DFT results

formula & symmetry & functional & bulk resistivity times mean free path along the axis where the product is largest [×10⁻¹⁶ Ω m²] \\
\hline
B₄Ir₂La₂Rh₃ & Fmmm & r2SCAN & 49.4 \\
Zr2AsPS2 & Imm2 & r2SCAN & 235 \\